[r2SCAN+rVV10] OH-terminated amorphous SiO₂ (4.1 OH nm⁻²), band of the antisymmetric C-H stretch of CH3 bonded to Si (4 modes per cell) at the reacting site after the step O-H* + SiMe3(OEt) → O-SiMe2(OEt)* + CH4, simulation cell of 1.5 nm² (remark: not checked against measurements; one small patch, and a learned potential made the glass; the product may have lower forms): infrared intensity (per cell, field normal to the surface) = 3.3 km/mol
[HSE06 on r2SCAN+rVV10 geometries] Ce-substituted Pca2₁ HfO₂, 12.5% of cation sites, (111) film, 0% biaxial strain, one Hf₂₈Ce₄O₆₄ SQS, lowest-barrier unconstrained switching path found, 32 f.u. (remark: not checked against measurements): switching barrier = 52.2 meV per formula unit
[DFT-PBEsol] cobalt (space group Fm3̄m, cubic), foreign Sn atom on the (111) crystal face, Sn substituting for a mid-terrace surface Co atom on unreconstructed vicinal (332), close-packed B-type steps (triangular microfacet), terrace width 11.3 Å, one Sn per 7.3 Å of step (remark: converged only to about 0.04 eV): change in the work function from the clean surface's = -0.14 eV
[PBE0-D3(BJ) on r2SCAN+rVV10 geometries] amorphous Si₄₄O₆₆ (SiOₓ, x = 1.5), one He atom, at one cell's bottleneck, in a ring of 7 Si and 5 O atoms, centred 2.28 Å from the nearest atom of the undisturbed glass, closest contact He to O 2.38 Å (remark: not checked against measurements; the glass is a bond-switching model): barrier to permeation (highest point of the easiest path through the glass, relative to the free gas) = 0.18 eV, barrier to diffusion (highest point of the easiest path through the glass, relative to the lowest site) = 0.23 eV
[LDA on r2SCAN+rVV10 geometries] a free-standing (001) film of 6 cation layers cut from monoclinic (P21/c) ZrO2, 2×1 cell, bare, doped with 2 Ga for Zr and 1 O vacancy per 54 Å² cell, dopants in the outermost cation layer (remark: not checked against measurements): solution energy (taking up β-Ga2O3 and giving off monoclinic ZrO2) = 0.018 eV per Ga, change on doping in the vacuum-level step (face near the dopants minus far face) = -0.01 eV
[harmonic transition-state theory on rev-vdW-DF2] elementary step Si₃H₈* → SiH₃SiH₂SiH₂* + H* on the F-precovered (5.1 per nm²) Si-terminated PtSi(011) surface, axes b < a < c, A = 1.58 nm² (remark: this method missed its lab check on clean surfaces' barriers; any barrier to entering the layer is left out): log10 of the reaction probability per collision from the gas (300 °C, if the layer doesn't block it) = -4.5
[r2SCAN ΔSCF on r2SCAN+rVV10 geometries] F/a-HfO₂ at 6.7 F atoms nm⁻², surface Hf atom (bonded to 7 O, and to F of the adsorbate; 4.5 Å below the adsorbate-free surface's top heavy atom) beside reacted ClF3 (split into ClF2 (on Hf) and F (on Hf)), θ = 0.84 nm⁻² (remark: its lab check passed, but had no case like this; one small patch, and a learned potential made the glass; the surface is metastable, as it has a lower form; other products may be lower; less sure for a transition metal in a compound): core-level Hf 4f7/2 binding-energy shift (relative to the substrate's own line) = 0.15 eV, initial-state part of the Hf 4f7/2 shift (relative to the substrate's own line) = 0.10 eV, final-state (screening) part of the Hf 4f7/2 shift (relative to the substrate's own line) = 0.05 eV
[G0W0@ωB97X-D3(BJ)//ωB97X-D3(BJ)] gaseous BeS, name: beryllium monosulfide: binding energy of occupied level 1 (counted from the highest, with levels of like energy grouped) = 9.2 eV
[r2SCAN+rVV10] otherwise H-covered Si(001)-2×1, reaction H2Se(g) → SeH* + H* (dissociative adsorption) at neighbouring atoms of two dimers in one row (bare Si and bare Si), 2.36 nm² cell (remark: this method missed its lab check on barriers; no saddle was found; the barrier from the intact adsorbed state is unknown): activation barrier (from the start of the path) = 0.00 eV
[r2SCAN ΔSCF on r2SCAN+rVV10 geometries] O(2×1)/W(110) with threefold-hollow adsorption at θ_O = 0.5, surface W atom (bonded to O and 10 W, and to O of the adsorbate; 1.2 Å below the adsorbate-free surface's top heavy atom) beside the adsorbed product of the step MeOH → OMe* + H* (MeOH dissociates at a bond to H), θ = 0.88 nm⁻² (remark: its lab check passed, but had no case like this; the product may have lower forms): core-level W 4f7/2 binding energy (from the Fermi level, calibrated to one measured line) = 31.73 eV, core-level W 4f7/2 binding-energy shift (relative to the substrate's own line) = 0.34 eV, initial-state part of the W 4f7/2 shift (relative to the substrate's own line) = 0.47 eV, final-state (screening) part of the W 4f7/2 shift (relative to the substrate's own line) = -0.13 eV
[CCSD(T)//ωB97X-D3(BJ)] reaction of TaBr₃I₂ with HI to form TaBr₂I₃ and HBr in the gas phase (remark: the same calculation in ωB97M-V missed its lab check on activation energies; its basis overbinds saddles with such heavy atoms, so the barrier is probably too low): activation enthalpy at 298 K (from separated reactants, singlet path) = 13.7 kJ/mol
[LAK on r2SCAN geometries] amorphous InGaZnO_x (In/Ga/Zn molar ratio 2/3/1), O atom (bonded to 1 In and 2 Ga; 2.35 Å from the defect) at interstitial H (charge -1; as H on metal; nearest metals Ga at 1.6 Å, Ga at 2.3 Å, Ga at 2.5 Å, Ga at 2.7 Å and Ga at 3.0 Å) (remark: such values missed their lab check; a learned potential made the glass; usually not the lowest form at this charge): quadrupole coupling C_Q of ¹⁷O = 6.08 MHz
[RPBE ΔSCF on r2SCAN+rVV10 geometries] bare Ru(0001), C atom (bonded to 2 H and 2 C; one of 2 alike) of intact adsorbed butanal, coverage 0.99 per nm² (remark: not checked against measurements): core-level C 1s binding-energy shift (relative to C bonded to 2 H and 2 C in gaseous butanal, a mean over 2 such atoms, after adding the adsorbate-free surface's work function) = -1.36 eV
[ωB97X-D3(BJ)] product complex of the vapor-phase ligand redistribution GaF₃ + Ga(CH₃)₃ → Ga(CH₃)F₂ + Ga(CH₃)₂F, S = 0: Ga-F distance (bond that the reaction forms) = 1.99 Å, Ga-F Mayer bond order (bond that the reaction forms) = 0.43
[r2SCAN+rVV10] vacuum-separated Hf₀.₅Zr₀.₅O₂ (112) slab containing 8 cation planes and constructed from the tetragonal structure (space group P42/nmc), orientation given in the axes of a 3.6 × 3.6 × 5.2 Å cell, Hf planes alternating with Zr planes, 2 H₂O per surface, in-plane cell area 37 Å² (remark: not checked against measurements; it may have no barrier to the lower form; sensitive to the arrangement of H; only metastable): mean bond length of H2O bound to 1 cation (at the face with the lower vacuum level) = 2.24 Å, mean Bader charge of H2O bound to 1 cation (at the face with the lower vacuum level) = 0.03 e
[r2SCAN+rVV10] surface-hydroxylated α-Al₂O₃(0001) with bridge-bonded OH at an areal density of 15.3 nm⁻², band of the antisymmetric Al-O stretch of O bonded to two Al and Hf (mixed with the skeletal bend at Hf bonded to Cl and three O; 3 modes per cell) at the reacting site after the step O-H* + (O)2HfCl2* → (O)3HfCl* + HCl (earlier: HfCl4 binds at O-H and loses Cl as HCl, then the grafted group loses Cl as HCl to another O-H), simulation cell of 1.4 nm² (remark: not checked against measurements; the product may have lower forms; less sure, as it couples to atoms that were held): infrared intensity (per cell, field normal to the surface) = 4.5 km/mol
[optB88-vdW//rev-vdW-DF2] the reaction HCO* → CH* + O* on Si/Ti-terminated C54-TiSi2(131) (axes a < b < c) (remark: not checked against measurements): reaction energy (each species adsorbed separately) = -1.64 eV
[G0W0@ωB97X-D3(BJ)//ωB97X-D3(BJ)] gaseous GaHCl, name: chlorohydridogallium (remark: not checked against measurements): binding energy of occupied level 1 (counted from the highest, with levels of like energy grouped) = 8.7 eV, binding energy of occupied level 2 (counted from the highest, with levels of like energy grouped) = 11.5 eV, binding energy of occupied level 3 (counted from the highest, with levels of like energy grouped) = 11.8 eV, binding energy of occupied level 4 (counted from the highest, with levels of like energy grouped) = 12.0 eV, binding energy of occupied level 5 (counted from the highest, with levels of like energy grouped) = 12.7 eV, binding energy of occupied level 6 (counted from the highest, with levels of like energy grouped) = 14.9 eV
[r2SCAN with a full core hole] a-In₂O₃, O atom (neighbours In at 2.03 Å (which has 4 O), In at 2.13 Å (6 O), In at 2.15 Å (5 O)), quenched, defect-free, sample ID 7, 1 eV broadening applied, energy calibrant: measured ZnO peak (remark: such values missed their lab check; a learned potential made the glass): onset of the O K-edge absorption (where the cross-section reaches 0.25 Mb) = 530.78 eV, centroid of the O K-edge absorption (over 528 to 548 eV) = 538.26 eV, peak energy of the O K-edge absorption (1st of 3 peaks) = 533.0 eV, peak energy of the O K-edge absorption (2nd of 3 peaks) = 539.4 eV, peak energy of the O K-edge absorption (3rd of 3 peaks) = 546.1 eV
[HSE06 ΔSCF on r2SCAN+rVV10 geometries] beta-Si₃N₄ (0001) (clean surface), surface Si atom (bonded to 3 N, and to N of the adsorbate; 0.2 Å below the adsorbate-free surface's top heavy atom; one of 2 alike) beside intact adsorbed HfCp(NMe2)3, θ = 0.67 nm⁻² (remark: its lab check passed, but had no case like this; the surface is metastable, as it has a lower form; partly dissociated, with a bond stretched by over 18%; at best metastable, as a reacted form is lower): core-level Si 2p3/2 binding energy (from the vacuum level of the adsorbate-free surface, calibrated to one measured line) = 106.99 eV, core-level Si 2p3/2 binding-energy shift (relative to the substrate's own line) = 0.18 eV
[LAK on r2SCAN geometries] amorphous Ga-Zn oxide (Ga:Zn = 1:5), O atom (bonded to 1 Ga and 3 Zn; 2.87 Å from the defect) at an O vacancy (charge 0; the missing O was bonded to 1 Ga and 3 Zn; nearest metals Ga at 1.4 Å, Zn at 1.7 Å, Zn at 2.0 Å, Zn at 2.3 Å and Zn at 3.4 Å) (remark: such values missed their lab check; a learned potential made the glass): quadrupole coupling C_Q of ¹⁷O = -1.98 MHz
[DD-PBE0 on HSE06 geometries] zinc blende indium phosphide, Si atom occupying an In lattice site adjacent to an In vacancy, charge -1, spin 1/2, about C1 symmetry, nucleus: P with 3 In at 2.51 to 2.53 Å, 3.95 Å from the atom with the most spin (remark: the isotropic part lacks core polarization): isotropic ³¹P hyperfine coupling a = 73.0 MHz, axial ³¹P hyperfine coupling b (A∥ = a + 2b) = 11.2 MHz
[DD-PBE0 on HSE06 geometries] zinc-blende GaAs (space group F-43m), interstitial Ti, charge +1, spin 3/2, about Td symmetry, nucleus: Ga with 4 As at 2.45 to 2.46 Å, 4.71 Å from the atom with the most spin, mean of 12 alike: net spin on the atom (in its Voronoi cell) = 0.008 electrons
[RPBE on r2SCAN geometries] Al1 N1 Ti2 (space group P6₃/mmc, hexagonal), Na diffusion by exchange with a vacancy, substitutional on the Al site, paired with V_Al (remark: the same calculation in r2SCAN missed its lab check; diffusion in real samples may be far faster): activation energy of diffusion with equilibrium vacancies (against bulk Al) = 3.64 eV